| crystal | space group | system | functional | remark | ω_max(Γ) [cm⁻¹] |
|---|---|---|---|---|---|
| GeIBr2 | C2/m, #12 | under 6 GPa | rVV10 | without LO-TO splitting | 311 |
| Ga2Sc2BN5 | Imm2, #44 | - | DFT-PBEsol | without LO-TO splitting | 859 |
| Sc-Ni-Zn compound Sc3Ni2Zn | P4/mmm, #123 | - | DFT-HSE06 | without LO-TO splitting | 266 |
| Sn2GePb5 | Pm, #6 | - | DFT-r2SCAN | without LO-TO splitting | 170 |
| Cs4In4PoTe3 | I4mm, #107 | - | PET-MAD-S 1.6 (machine-learned potential) | without LO-TO splitting | 94 |
| BiO2 | C2/c | -1.6% uniaxial strain along [100] | DFT-r2SCAN | without LO-TO splitting | 671 |
| In2SSe2 | Imm2, #44 | - | DFT-PBEsol | doubtful: two programs disagree under PBEsol; without LO-TO splitting | 331 |
| NaPt2Se3 (sodium platinum selenide) | R-3m, #166 | - | DFT-PBEsol | without LO-TO splitting | 230 |
| W-In compound W3In | Pm-3n, #223 | - | DFT-PBEsol | without LO-TO splitting | 221 |
| SiH3I | Pmn21, #31 | keeping the SiH3Br lattice | PET-MAD-S 1.6+D3(BJ) (machine-learned potential) | without LO-TO splitting | 2313 |
| L12 Pt3Sn | - | ε_biax = -2% in the (001) plane | rev-vdW-DF2 | without LO-TO splitting | 179 |
| RbTaF6 (rubidium tantalum fluoride) | Fm-3m, #225 | - | DFT (LDA) | without LO-TO splitting | 711 |
| K5H4F | Immm, #71 | - | DFT-r2SCAN | without LO-TO splitting | 787 |
| GeSi6C | P3m1, #156 | ε_biax = +1.5% in the (0001) plane | DFT-PBEsol | without LO-TO splitting | 626 |
| Zr-Ga compound ZrGa2 | P6/mmm, #191 | - | DFT-PBEsol | without LO-TO splitting | 300 |
| In4N3As | P3m1, #156 | under uniaxial strain of -2.4% in the [0001] direction | SOGGA | doubtful: the k-mesh, or the interpolation on it, may be too coarse; without LO-TO splitting | 537 |